Relaxed structures from a DFT study of Mo on Cd's site in Mg3CdTe4 (P-43m)

They can include metastable forms and reference structures, such as a clean host or a free molecule. Learned potentials proposed many of the starting structures, and made any amorphous part.

A periodic cell (Cd11Mg36MoTe48, net moment 2 μB), relaxed in r2SCAN+rVV10:
96
Lattice="6.4584 12.9167 6.4584 6.4584 6.4584 -12.9167 -6.4584 12.9167 -6.4584" pbc="T T T"
Te 1.526 20.878 -17.813
Mg 0 16.186 -16.174
Mg 3.228 12.908 -16.128
Mg 3.23 25.832 -16.137
Te 4.805 21.003 -14.565
Te 1.628 17.741 -14.537
Te 4.821 27.478 -14.548
Mg 3.165 9.744 -12.874
Cd 6.46 12.93 -12.911
Cd -0.033 12.964 -12.92
Mg 3.223 16.148 -12.915
Cd -0.009 19.383 -12.91
Cd 6.45 19.386 -12.918
Mg 3.219 22.601 -12.923
Cd 6.454 25.838 -12.911
Te 4.822 11.299 -11.272
Te 1.629 14.562 -11.275
Te 8.1 14.56 -11.271
Te -1.636 17.745 -11.27
Te 4.817 17.747 -11.282
Te 1.628 21.017 -11.273
Te 8.084 21.018 -11.277
Te 4.812 24.195 -11.286
Te 8.091 27.454 -11.258
Mg 3.243 6.475 -9.708
Mg -0.023 9.703 -9.666
Mg 6.45 9.65 -9.723
Mg -3.238 12.908 -9.659
Mg 3.227 12.925 -9.678
Mg 0.003 16.157 -9.675
Mg 6.452 16.151 -9.688
Mg 3.221 19.377 -9.684
Mg 9.678 19.39 -9.674
Mg 6.447 22.609 -9.683
Mg 3.227 25.835 -9.688
Te 4.814 8.101 -8.084
Te 1.636 11.287 -8.084
Te 8.082 11.259 -8.118
Te -1.636 14.556 -8.084
Te 4.821 14.561 -8.087
Te 1.632 17.75 -8.076
Te 8.079 17.752 -8.086
Te 4.805 21.021 -8.09
Te 1.631 24.213 -8.081
Te 8.051 24.227 -8.086
Te 4.806 27.508 -8.119
Te 11.21 21.055 -8.031
Cd 6.477 12.922 -6.475
Mg 9.718 16.194 -6.452
Cd 6.438 19.387 -6.453
Mg 3.22 3.228 -6.435
Cd 0.031 6.434 -6.448
Mg -3.17 9.638 -6.4
Mg 3.232 9.694 -6.447
Cd 0.011 12.928 -6.449
Mg -3.27 16.102 -6.437
Mg 3.229 16.151 -6.447
Cd -0.015 19.376 -6.437
Mg 3.217 22.611 -6.444
Te 11.39 17.867 -4.907
Te 1.65 8.086 -4.809
Te -1.597 11.281 -4.797
Te 4.84 11.295 -4.825
Te 1.644 14.557 -4.806
Te 8.118 14.568 -4.838
Te -1.66 17.72 -4.823
Te 4.822 17.74 -4.809
Te 1.631 21.009 -4.805
Te 8.061 21.02 -4.804
Te 4.811 24.217 -4.82
Mg 3.232 6.453 -3.204
Mg 0.032 9.686 -3.202
Mg 6.459 9.696 -3.218
Mg -3.25 12.9 -3.248
Mg 3.242 12.917 -3.222
Mg -0.009 16.144 -3.225
Mg 6.467 16.141 -3.231
Mg 3.226 19.369 -3.212
Mg 0.026 22.62 -3.195
Te 1.627 4.815 -1.621
Te -1.635 8.101 -1.634
Te 4.824 8.106 -1.619
Te 1.657 11.292 -1.608
Te 4.828 14.56 -1.628
Te 1.626 17.733 -1.626
Te 8.119 17.732 -1.65
Te 4.843 20.98 -1.62
Te 1.685 24.157 -1.546
Mg 3.249 9.702 0.033
Cd 6.455 12.93 0.017
Mg 3.229 16.148 0.01
Te 4.828 17.736 1.645
Te 4.841 11.297 1.671
Te 8.084 14.553 1.667
Mg 6.433 16.136 3.26
Mo 6.441 12.922 6.28

A periodic cell (Cd11Mg36MoTe48, charge -1, net moment 5 μB), relaxed in r2SCAN+rVV10:
96
Lattice="6.4584 12.9167 6.4584 6.4584 6.4584 -12.9167 -6.4584 12.9167 -6.4584" pbc="T T T"
Mo -0.001 19.371 -19.367
Te 1.642 21.024 -17.722
Mg 3.203 19.393 -16.164
Mg 3.233 25.827 -16.136
Te 4.821 21.008 -14.55
Te 4.817 27.474 -14.553
Te 4.819 14.549 -14.548
Te 1.635 17.736 -14.548
Cd 6.457 12.904 -12.914
Mg 3.225 16.147 -12.914
Cd -0.002 19.378 -12.929
Cd 6.459 19.387 -12.913
Mg 3.229 22.609 -12.92
Cd 6.459 25.853 -12.913
Te 4.819 11.277 -11.278
Te 8.094 14.547 -11.277
Te 1.636 14.552 -11.275
Te -1.635 17.745 -11.283
Te 4.827 17.736 -11.278
Te 1.635 21.012 -11.279
Te 8.096 21.007 -11.276
Te 4.826 24.199 -11.28
Mg 6.474 9.669 -9.701
Mg 3.231 12.909 -9.688
Mg -0.009 16.14 -9.685
Mg 6.467 16.147 -9.678
Mg 3.232 19.375 -9.686
Mg 9.711 19.39 -9.662
Mg 6.467 22.607 -9.683
Mg 3.234 25.838 -9.682
Mg 6.44 29.078 -9.702
Te 4.815 8.097 -8.093
Te 1.629 11.286 -8.086
Te 8.082 11.289 -8.083
Te -1.645 14.555 -8.096
Te 4.817 14.555 -8.091
Te 1.634 17.738 -8.096
Te 8.097 17.737 -8.086
Te 4.824 21.011 -8.09
Te 1.635 24.203 -8.086
Te 8.093 24.202 -8.085
Te 4.825 27.467 -8.084
Mg 3.225 9.683 -6.458
Cd -0.02 12.921 -6.456
Mg 3.229 16.15 -6.451
Cd 0.003 19.379 -6.455
Cd 6.475 19.38 -6.453
Mg 9.71 22.579 -6.478
Cd 6.458 25.831 -6.458
Cd 6.458 12.924 -6.447
Mg -3.254 16.124 -6.433
Mg 9.708 16.163 -6.43
Mg 3.234 22.608 -6.448
Te 1.634 8.094 -4.815
Te -1.642 11.281 -4.821
Te 4.817 11.28 -4.819
Te 1.633 14.552 -4.819
Te 8.088 14.55 -4.814
Te -1.633 17.746 -4.83
Te 4.825 17.746 -4.819
Te 11.269 17.725 -4.803
Te 1.637 21.008 -4.826
Te 8.1 21.014 -4.815
Te 4.831 24.201 -4.822
Mg 3.221 6.45 -3.222
Mg -0.011 9.69 -3.231
Mg 6.461 9.691 -3.225
Mg 3.225 12.915 -3.221
Mg -0.009 16.15 -3.227
Mg 6.464 16.151 -3.22
Mg 3.229 19.381 -3.222
Mg 9.705 19.351 -3.244
Mg 0.02 22.621 -3.208
Mg 6.457 22.6 -3.23
Mg 3.207 25.81 -3.21
Te 1.633 4.816 -1.634
Te 4.82 8.095 -1.639
Te 1.631 11.275 -1.63
Te 4.822 14.553 -1.632
Te 1.632 17.74 -1.631
Te 8.09 17.744 -1.623
Te 4.825 21.012 -1.632
Te 1.644 24.188 -1.647
Mg 3.233 9.688 0.009
Cd 6.459 12.922 0.019
Mg 3.23 16.149 0.011
Mg 9.684 16.143 0.001
Cd 6.453 19.378 -0.001
Mg 3.205 22.625 -0.02
Te 4.824 11.279 1.638
Te 8.098 14.556 1.641
Te 4.829 17.745 1.634
Te 1.641 21.013 1.643
Mg 6.436 16.123 3.249
Mg 3.226 19.368 3.228
Te 4.815 14.559 4.814

A periodic cell (Cd11Mg36MoTe48, charge +1, net moment 3 μB), relaxed in r2SCAN+rVV10:
96
Lattice="6.4584 12.9167 6.4584 6.4584 6.4584 -12.9167 -6.4584 12.9167 -6.4584" pbc="T T T"
Mg 0.021 16.171 -16.164
Mg 3.231 12.913 -16.118
Mg 3.233 25.834 -16.136
Te 4.801 20.996 -14.568
Te 4.821 14.562 -14.544
Te 1.619 17.745 -14.54
Te 4.836 27.472 -14.538
Cd 6.458 12.947 -12.898
Cd -0.039 12.973 -12.91
Mg 3.224 16.149 -12.908
Cd -0.006 19.376 -12.885
Cd 6.452 19.375 -12.914
Mg 3.217 22.592 -12.92
Cd 6.461 25.815 -12.906
Mg 3.109 9.788 -12.833
Te 4.822 11.298 -11.274
Te 1.632 14.557 -11.271
Te 8.106 14.562 -11.262
Te -1.64 17.737 -11.257
Te 4.815 17.747 -11.28
Te 1.63 21.013 -11.268
Te 8.089 21.018 -11.268
Te 4.808 24.192 -11.286
Te 8.09 27.454 -11.261
Mg 3.215 6.511 -9.686
Mg -0.021 9.709 -9.654
Mg 6.429 9.662 -9.718
Mg -3.208 12.938 -9.659
Mg 3.23 12.93 -9.668
Mg 6.445 16.147 -9.692
Mg 0.014 16.16 -9.67
Mg 3.218 19.371 -9.678
Mg 9.649 19.366 -9.679
Mg 0.001 22.607 -9.67
Mg 6.435 22.603 -9.684
Mg 3.227 25.832 -9.687
Te 4.831 8.089 -8.087
Te 8.087 11.246 -8.132
Te 1.649 11.278 -8.083
Te -1.61 14.548 -8.072
Te 4.828 14.557 -8.083
Te 1.631 17.752 -8.062
Te 8.064 17.751 -8.083
Te 4.801 21.019 -8.087
Te 1.637 24.209 -8.079
Te 8.037 24.234 -8.089
Te 4.804 27.517 -8.121
Te 11.208 21.035 -7.956
Cd 6.475 12.909 -6.477
Mg -3.225 16.137 -6.48
Mg 9.679 16.157 -6.494
Cd 6.417 19.381 -6.452
Mg 3.22 3.229 -6.425
Cd 0.039 6.425 -6.43
Mg -3.111 9.591 -6.357
Mg 3.243 9.69 -6.441
Cd 0.041 12.92 -6.439
Mg 3.23 16.143 -6.447
Cd -0.01 19.379 -6.428
Mg 3.217 22.608 -6.444
Te -4.914 14.397 -4.937
Te 11.379 17.879 -4.942
Te 1.656 8.082 -4.808
Te -1.574 11.271 -4.795
Te 4.846 11.289 -4.821
Te 1.652 14.551 -4.799
Te 8.119 14.565 -4.838
Te -1.658 17.715 -4.812
Te 4.82 17.733 -4.808
Te 1.634 21.022 -4.783
Te 8.044 21.018 -4.803
Te 4.803 24.216 -4.807
Mg -0.008 3.229 -3.185
Mg 3.236 6.455 -3.196
Mg 0.047 9.675 -3.187
Mg -3.212 12.856 -3.225
Mg 3.249 12.911 -3.216
Mg -0.002 16.134 -3.221
Mg 6.466 16.139 -3.231
Mg 3.227 19.358 -3.214
Mg 0.018 22.615 -3.183
Te 8.125 17.732 -1.652
Te 1.62 4.823 -1.606
Te 4.826 8.1 -1.607
Te 1.662 11.289 -1.601
Te 4.834 14.558 -1.625
Te 1.632 17.726 -1.625
Te 4.852 20.967 -1.619
Te 1.698 24.186 -1.459
Mg 3.254 9.7 0.04
Cd 6.46 12.923 0.009
Mg 3.233 16.141 0.011
Te 4.85 11.303 1.692
Te 8.078 14.545 1.685
Te 4.827 17.722 1.666
Mo 6.447 12.927 6.318

A periodic cell (Cd5Mg18MoTe24, charge +2, net moment 2 μB), relaxed in HSE06:
48
Lattice="6.4584 -6.4584 6.4584 6.4584 -6.4584 -6.4584 6.4584 12.9167 0" pbc="T T T"
Mo 6.45 -6.451 -6.451
Te 7.982 -4.933 -4.938
Te 11.388 4.935 -4.94
Te 11.272 -1.665 -4.823
Te 8.099 1.664 -4.82
Mg 9.689 0 -3.259
Mg 9.73 -6.518 -3.206
Mg 6.397 -3.188 -3.21
Mg 12.976 3.189 -3.211
Mg 9.645 6.521 -3.208
Te 11.251 -4.81 -1.657
Te 8.112 -1.661 -1.675
Te 11.265 1.66 -1.673
Te 8.123 4.809 -1.663
Te 4.815 -4.813 -1.635
Te 14.515 -1.613 -1.615
Te 4.858 1.612 -1.612
Te 14.559 4.814 -1.638
Te 11.387 -11.383 -1.519
Te 7.971 11.391 -1.512
Mg 16.099 -3.26 -0.072
Mg 3.271 3.257 -0.072
Cd 6.459 -6.459 -0.002
Cd 12.899 -6.398 0.002
Mg 9.693 -3.216 0.001
Cd 6.518 -0.025 -0.002
Cd 12.858 0.023 -0.001
Mg 9.68 3.216 -0.001
Cd 6.475 6.394 -0.002
Mg 9.654 -9.649 0.069
Mg 9.717 9.652 0.065
Te 11.264 -8.058 1.645
Te 8.087 -4.827 1.619
Te 4.847 -1.654 1.642
Te 11.27 -1.627 1.642
Te 8.102 1.63 1.641
Te 14.521 1.658 1.645
Te 11.284 4.829 1.617
Te 8.105 8.063 1.64
Mg 9.704 -6.381 3.223
Mg 6.54 -3.199 3.217
Mg 12.905 -3.218 3.222
Mg 9.684 0 3.238
Mg 6.464 3.218 3.222
Mg 12.827 3.2 3.22
Mg 9.663 6.382 3.217
Te 8.074 -1.609 4.861
Te 11.295 1.606 4.862

A periodic cell (Cd5Mg18MoTe24, charge +1, net moment 3 μB), relaxed in HSE06:
48
Lattice="6.4584 -6.4584 6.4584 6.4584 -6.4584 -6.4584 6.4584 12.9167 0" pbc="T T T"
Te 8.015 -4.984 -4.97
Te 11.343 4.991 -4.964
Te 11.265 -1.658 -4.828
Te 8.102 1.66 -4.829
Mg 9.714 -6.514 -3.252
Mg 6.445 -3.267 -3.291
Mg 12.92 3.27 -3.292
Mg 9.685 0.002 -3.242
Mg 9.651 6.52 -3.246
Te 4.853 -4.846 -1.655
Te 11.246 -4.836 -1.654
Te 8.099 -1.692 -1.688
Te 11.272 1.692 -1.686
Te 8.124 4.836 -1.652
Te 14.52 4.845 -1.66
Te 14.495 -1.62 -1.621
Te 4.88 1.62 -1.617
Te 1.712 -1.635 -1.492
Te 17.668 1.632 -1.476
Cd 12.915 -6.425 -0.009
Mg 9.674 -3.241 0.014
Mg 16.115 -3.211 -0.036
Cd 6.516 -0.049 -0.009
Cd 12.859 0.044 -0.013
Mg 3.255 3.212 -0.038
Mg 9.698 3.243 0.015
Cd 6.46 6.423 -0.004
Cd 12.917 6.456 0.021
Mg 3.336 -3.312 0.074
Mg 16.035 3.314 0.076
Te 11.283 -8.075 1.634
Te 11.268 -1.625 1.629
Te 8.102 1.627 1.63
Te 8.088 8.081 1.636
Te 8.09 -4.848 1.677
Te 4.892 -1.678 1.668
Te 14.476 1.678 1.665
Te 11.281 4.851 1.678
Mg 12.922 -3.207 3.22
Mg 9.687 0.003 3.238
Mg 6.446 3.208 3.219
Mg 9.738 -6.433 3.252
Mg 6.485 -3.266 3.305
Mg 12.884 3.265 3.303
Mg 9.639 6.441 3.256
Te 8.097 -1.632 4.854
Te 11.278 1.633 4.859
Mo 12.917 6.451 6.311

A periodic cell (Cd5Mg18MoTe24, net moment 2 μB), relaxed in HSE06:
48
Lattice="6.4584 -6.4584 6.4584 6.4584 -6.4584 -6.4584 6.4584 12.9167 0" pbc="T T T"
Te 8.051 -4.91 -4.958
Te 11.308 4.908 -4.947
Te 11.277 -1.639 -4.825
Te 8.085 1.636 -4.826
Mg 9.674 -6.474 -3.283
Mg 6.479 -3.277 -3.299
Mg 12.886 3.28 -3.295
Mg 9.687 6.484 -3.275
Mg 12.899 -3.246 -3.231
Mg 9.684 0.001 -3.231
Mg 6.471 3.249 -3.23
Te 4.854 -4.844 -1.657
Te 8.101 -1.681 -1.666
Te 11.27 1.678 -1.663
Te 14.52 4.844 -1.663
Te 11.253 -4.847 -1.65
Te 14.506 -1.629 -1.631
Te 4.868 1.63 -1.622
Te 8.116 4.847 -1.643
Te 1.701 -1.668 -1.527
Te 17.691 1.653 -1.51
Cd 6.461 -6.462 0.015
Cd 12.912 -6.459 -0.012
Mg 3.309 -3.291 0.047
Mg 9.678 -3.252 0.016
Mg 16.116 -3.212 -0.007
Cd 6.494 -0.041 -0.007
Cd 12.883 0.035 -0.014
Mg 3.245 3.214 -0.009
Mg 9.695 3.253 0.019
Mg 16.069 3.287 0.034
Cd 6.461 6.455 0.002
Te 11.281 -8.087 1.639
Te 11.276 -1.628 1.628
Te 8.097 1.631 1.631
Te 8.087 8.093 1.645
Te 8.091 -4.843 1.679
Te 4.875 -1.662 1.661
Te 14.495 1.668 1.654
Te 11.274 4.855 1.681
Mg 9.689 0.003 3.234
Mg 9.714 -6.466 3.271
Mg 6.454 -3.268 3.308
Mg 12.909 3.266 3.296
Mg 9.664 6.484 3.284
Te 8.107 -1.635 4.838
Te 11.269 1.64 4.848
Mo 12.913 6.45 6.346

A periodic cell (Cd5Mg18MoTe24, net moment 4 μB), relaxed in HSE06 with forces of up to 0.13 eV/Å left:
48
Lattice="6.4584 -6.4584 6.4584 6.4584 -6.4584 -6.4584 6.4584 12.9167 0" pbc="T T T"
Te 8.115 -4.823 -4.955
Te 11.242 4.83 -4.949
Te 11.295 -1.621 -4.817
Te 8.07 1.623 -4.818
Mg 9.677 -6.464 -3.286
Mg 6.478 -3.262 -3.292
Mg 12.883 3.266 -3.292
Mg 9.687 6.474 -3.278
Mg 9.683 0.003 -3.231
Mg 6.469 3.248 -3.231
Te 4.859 -4.851 -1.665
Te 8.105 -1.675 -1.66
Te 11.265 1.676 -1.657
Te 14.516 4.849 -1.671
Te 11.253 -4.841 -1.649
Te 14.503 -1.633 -1.628
Te 4.871 1.632 -1.625
Te 8.115 4.843 -1.647
Te 1.714 -1.699 -1.536
Te 17.667 1.693 -1.521
Cd 6.46 -6.46 0.018
Cd 12.906 -6.457 -0.01
Mg 3.316 -3.306 0.047
Mg 9.678 -3.251 0.017
Mg 16.086 -3.257 -0.023
Cd 6.494 -0.036 -0.009
Cd 12.881 0.031 -0.012
Mg 3.283 3.255 -0.025
Mg 9.692 3.255 0.019
Mg 16.055 3.308 0.048
Cd 6.467 6.455 -0.003
Te 11.277 -8.077 1.647
Te 11.275 -1.631 1.629
Te 8.097 1.633 1.629
Te 8.094 -4.846 1.681
Te 4.872 -1.663 1.66
Te 14.495 1.663 1.655
Te 11.279 4.849 1.682
Te 8.095 8.083 1.653
Mg 9.689 0.003 3.227
Mg 6.442 3.213 3.224
Mg 9.708 -6.466 3.284
Mg 6.466 -3.256 3.301
Mg 12.906 3.255 3.299
Mg 9.668 6.471 3.288
Te 8.107 -1.623 4.836
Te 11.269 1.625 4.841
Mo 12.919 6.445 6.357

A periodic cell (Cd5Mg18MoTe24, charge -1, net moment 5 μB), relaxed in HSE06:
48
Lattice="6.4584 -6.4584 6.4584 6.4584 -6.4584 -6.4584 6.4584 12.9167 0" pbc="T T T"
Te 8.108 -4.791 -4.805
Te 11.295 -1.613 -4.836
Te 8.093 1.633 -4.838
Te 11.279 4.81 -4.801
Mg 9.672 -6.432 -3.251
Mg 6.473 -3.231 -3.241
Mg 9.695 0.012 -3.236
Mg 6.47 3.232 -3.234
Mg 12.919 3.249 -3.243
Mg 9.719 6.457 -3.249
Te 14.575 -1.632 -1.651
Te 8.108 -8.088 -1.637
Te 4.829 -4.812 -1.631
Te 11.299 -4.819 -1.641
Te 8.099 -1.614 -1.634
Te 11.295 1.632 -1.632
Te 4.821 1.653 -1.644
Te 8.096 4.839 -1.642
Mg 9.716 -9.704 -0.027
Cd 12.923 -6.474 -0.012
Cd 6.471 -6.45 -0.019
Mg 3.218 -3.193 -0.027
Mg 9.694 -3.227 -0.014
Mg 16.176 -3.206 0.019
Mo 0.007 0.005 0.002
Cd 6.455 0.021 -0.01
Cd 12.943 -0.004 -0.013
Mg 3.216 3.226 0.019
Mg 9.702 3.248 -0.014
Cd 6.471 6.488 -0.01
Te 11.288 -8.087 1.626
Te 8.104 -4.811 1.624
Te 4.828 -1.609 1.62
Te 11.293 -1.631 1.624
Te 14.562 1.633 1.62
Te 8.103 1.652 1.624
Te 11.291 4.834 1.623
Te 8.104 8.107 1.624
Mg 9.679 -6.47 3.231
Mg 6.443 -3.227 3.22
Mg 9.698 0.011 3.218
Mg 6.463 3.246 3.223
Mg 12.947 3.249 3.221
Mg 9.716 6.494 3.23
Te 8.107 -8.097 4.793
Te 4.828 -4.799 4.796
Te 8.11 -1.629 4.804
Te 11.287 1.649 4.808

A periodic cell (Cd5Mg18MoTe24, charge +4), relaxed in HSE06:
48
Lattice="6.4584 -6.4584 6.4584 6.4584 -6.4584 -6.4584 6.4584 12.9167 0" pbc="T T T"
Mo 6.452 -6.45 -6.448
Te 7.92 -4.987 -4.988
Te 11.447 4.997 -4.994
Te 11.283 -1.666 -4.796
Te 8.089 1.667 -4.796
Mg 9.686 0.001 -3.269
Mg 9.837 -6.558 -3.139
Mg 6.34 -3.089 -3.133
Mg 13.026 3.09 -3.134
Mg 9.534 6.565 -3.137
Te 8.093 -8.083 -1.673
Te 11.261 -4.778 -1.653
Te 8.138 -1.664 -1.669
Te 11.235 1.662 -1.667
Te 8.112 4.777 -1.657
Te 11.283 8.079 -1.664
Te 14.509 -1.575 -1.59
Te 4.867 1.576 -1.583
Te 11.459 -11.44 -1.463
Mg 15.999 -3.343 -0.139
Mg 3.369 3.341 -0.136
Cd 6.463 -6.463 -0.02
Cd 12.906 -6.342 -0.005
Mg 9.697 -3.213 0.017
Cd 6.597 -0.007 -0.001
Cd 12.779 0 -0.004
Mg 9.673 3.213 0.016
Cd 6.47 6.337 -0.003
Mg 9.563 -9.565 0.128
Mg 3.353 -3.351 0.125
Te 11.282 -8.052 1.61
Te 8.067 -4.846 1.612
Te 4.862 -1.628 1.606
Te 14.504 1.63 1.604
Te 11.305 4.846 1.61
Te 8.087 8.061 1.606
Te 11.248 -1.633 1.669
Te 8.124 1.633 1.67
Mg 9.792 -6.305 3.137
Mg 6.627 -3.097 3.13
Mg 12.739 3.094 3.128
Mg 9.581 6.311 3.131
Mg 12.881 -3.226 3.227
Mg 6.488 3.224 3.227
Mg 9.687 0 3.256
Te 8.057 -1.601 4.896
Te 11.316 1.599 4.9
Te 14.356 4.993 5.007

A periodic cell (Cd5Mg18MoTe24, charge -2, net moment 2 μB), relaxed in HSE06:
48
Lattice="6.4584 -6.4584 6.4584 6.4584 -6.4584 -6.4584 6.4584 12.9167 0" pbc="T T T"
Te 11.418 4.939 -4.922
Te 11.261 -1.661 -4.844
Te 8.112 1.674 -4.818
Te 8.074 -4.806 -4.731
Mg 12.922 3.284 -3.29
Mg 9.751 6.446 -3.292
Mg 9.676 -6.479 -3.245
Mg 6.416 -3.222 -3.21
Mg 12.894 -3.229 -3.232
Mg 9.697 0.01 -3.249
Mg 6.451 3.22 -3.221
Te 11.291 1.66 -1.671
Te 8.117 4.817 -1.684
Te 14.585 4.775 -1.664
Te 11.274 -4.825 -1.643
Te 14.539 -1.657 -1.622
Te 8.106 -1.615 -1.64
Te 4.831 1.625 -1.611
Te 17.692 1.621 -1.63
Te 11.241 8.11 -1.639
Cd 6.473 -6.474 -0.005
Cd 12.905 -6.469 0.025
Mg 9.68 -3.235 0.003
Cd 6.454 -0.024 0.016
Cd 12.899 0.005 -0.019
Mg 3.156 3.16 0.013
Mg 9.684 3.231 -0.01
Mg 16.154 3.217 0.008
Cd 6.48 6.449 -0.01
Mg 9.66 9.7 -0.007
Mg 16.21 -3.162 0.05
Te 4.835 -1.658 1.642
Te 11.273 -1.63 1.641
Te 8.088 1.634 1.636
Te 14.541 1.612 1.624
Te 8.09 8.089 1.643
Te 11.239 -8.077 1.679
Te 8.115 -4.786 1.672
Te 11.235 4.785 1.67
Mg 9.671 -0.008 3.246
Mg 12.896 3.205 3.229
Mg 9.609 -6.454 3.309
Mg 6.451 -3.288 3.29
Mg 9.675 6.452 3.251
Te 8.086 -1.648 4.827
Te 11.254 1.632 4.836
Te 14.511 4.765 4.812
Mo 6.602 -6.309 6.34

A periodic cell (Cd5Mg18MoTe24, charge -2, net moment 4 μB), relaxed in HSE06:
48
Lattice="6.4584 -6.4584 6.4584 6.4584 -6.4584 -6.4584 6.4584 12.9167 0" pbc="T T T"
Te 11.36 4.889 -4.877
Te 11.273 -1.65 -4.834
Te 8.112 1.674 -4.812
Te 8.105 -4.775 -4.729
Mg 12.916 3.271 -3.28
Mg 9.74 6.445 -3.283
Mg 9.679 -6.47 -3.238
Mg 6.421 -3.216 -3.209
Mg 12.895 -3.232 -3.231
Mg 9.695 0.007 -3.248
Mg 6.449 3.223 -3.223
Te 17.698 1.648 -1.655
Te 11.286 1.65 -1.663
Te 8.113 4.813 -1.679
Te 14.576 4.782 -1.66
Te 11.276 -4.82 -1.636
Te 14.538 -1.657 -1.63
Te 8.106 -1.617 -1.635
Te 4.821 1.629 -1.614
Te 11.252 8.106 -1.64
Cd 12.912 -6.467 0.03
Mg 9.682 -3.232 0.007
Mg 16.197 -3.171 0.043
Cd 6.453 -0.018 0.015
Cd 12.906 0.004 -0.021
Mg 3.178 3.183 0.024
Mg 9.682 3.226 -0.011
Mg 16.157 3.217 0.002
Cd 6.476 6.449 -0.015
Cd 12.928 6.442 -0.001
Mg 9.661 9.695 -0.012
Te 4.821 -1.647 1.632
Te 11.275 -1.627 1.639
Te 8.09 1.634 1.64
Te 14.541 1.616 1.623
Te 8.087 8.087 1.641
Te 11.249 -8.085 1.669
Te 8.111 -4.788 1.674
Te 11.237 4.784 1.664
Mg 9.67 -0.011 3.245
Mg 12.896 3.203 3.226
Mg 9.677 6.457 3.247
Mg 9.633 -6.467 3.285
Mg 6.44 -3.261 3.265
Te 8.087 -1.655 4.826
Te 11.252 1.63 4.829
Te 14.537 4.762 4.79
Mo 6.586 -6.341 6.376

A periodic cell (Cd5Mg18MoTe24, charge -4), relaxed in HSE06:
48
Lattice="6.4584 -6.4584 6.4584 6.4584 -6.4584 -6.4584 6.4584 12.9167 0" pbc="T T T"
Mo 6.752 -6.175 -6.086
Te 11.476 4.981 -4.979
Te 8.116 1.646 -4.836
Te 8.217 -4.55 -4.64
Mg 9.784 6.447 -3.368
Mg 9.64 -6.492 -3.286
Mg 9.687 -0.025 -3.268
Mg 12.913 3.296 -3.329
Mg 6.265 -3.232 -3.225
Mg 12.889 -3.245 -3.228
Te 11.278 -4.866 -1.655
Te 14.585 -1.684 -1.652
Te 8.062 -1.647 -1.671
Te 4.824 1.639 -1.675
Te 11.289 1.643 -1.698
Te 14.614 4.734 -1.669
Te 8.137 4.817 -1.732
Te 11.153 8.121 -1.598
Te 11.527 -11.518 -1.381
Te 7.826 11.47 -1.385
Cd 12.963 0.007 -0.059
Mg 16.252 3.115 -0.093
Mg 3.216 3.253 -0.084
Mg 9.553 9.789 -0.052
Mg 9.662 -3.266 -0.03
Cd 6.43 -0.018 -0.013
Mg 9.706 3.251 -0.032
Cd 12.925 6.426 -0.029
Cd 6.565 6.523 -0.009
Cd 12.874 -6.594 0.067
Mg 16.253 -3.173 0.078
Te 4.813 -1.659 1.627
Te 11.285 -1.634 1.573
Te 8.091 1.649 1.603
Te 14.551 1.646 1.605
Te 4.858 4.822 1.591
Te 11.065 -8.089 1.747
Te 8.069 -4.759 1.68
Te 11.256 4.766 1.695
Te 8.187 8.102 1.729
Mg 12.925 -3.23 3.187
Mg 9.698 -0.003 3.197
Mg 6.318 -3.324 3.321
Mg 13.008 3.287 3.306
Mg 9.476 -6.482 3.382
Mg 9.822 6.511 3.366
Te 8.088 -1.658 4.718
Te 11.277 1.643 4.789

A periodic cell (Cd5Mg18MoTe24, charge -4, net moment 4 μB), relaxed in HSE06:
48
Lattice="6.4584 -6.4584 6.4584 6.4584 -6.4584 -6.4584 6.4584 12.9167 0" pbc="T T T"
Mo 6.544 -6.403 -6.324
Te 8.141 -4.707 -4.762
Te 11.31 -1.608 -4.809
Te 8.119 1.685 -4.804
Te 11.309 4.844 -4.804
Mg 9.7 0.028 -3.253
Mg 12.958 3.268 -3.263
Mg 9.715 6.468 -3.257
Mg 9.699 -6.384 -3.226
Mg 6.417 -3.223 -3.199
Mg 12.887 -3.208 -3.197
Te 8.184 -8.142 -1.705
Te 8.109 -1.597 -1.661
Te 14.607 -1.638 -1.658
Te 11.301 1.67 -1.658
Te 8.142 4.769 -1.699
Te 11.371 -11.286 -1.568
Te 11.316 -4.802 -1.603
Te 4.805 1.645 -1.644
Te 11.236 8.116 -1.628
Cd 12.921 -0.034 -0.07
Cd 6.505 6.513 -0.072
Cd 6.512 -6.496 0.002
Mg 9.711 -3.191 -0.032
Mg 16.177 -3.192 0.044
Cd 6.421 -0.014 0.012
Mg 9.681 3.22 0.012
Mg 16.16 3.185 -0.009
Mg 3.257 3.267 0.008
Mg 9.646 9.718 -0.005
Cd 12.907 -6.683 0.095
Te 11.308 -1.617 1.62
Te 14.522 1.608 1.61
Te 8.067 1.657 1.645
Te 8.125 -4.716 1.653
Te 4.784 -1.638 1.666
Te 11.231 4.787 1.676
Te 8.151 8.104 1.698
Te 11.064 -8.186 1.83
Mg 6.45 -3.221 3.248
Mg 12.914 -3.243 3.222
Mg 9.705 0.022 3.191
Mg 12.92 3.249 3.215
Mg 9.546 -6.431 3.314
Mg 9.774 6.512 3.293
Te 8.206 -1.688 4.709
Te 11.228 1.708 4.762
Te 14.461 4.818 4.879
